crystal  system  method  remark  adsorption energy penalty vs. the clean surface (positive = weaker binding) [eV]
H2O adsorbed on Ru(0001) precovered with 2.9 tmm per nm²  1.02 nm² cell, tmm: trimethylenemethane  rev-vdW-DF2  this method missed its lab check on clean surfaces; it binds differently on the clean surface  0.43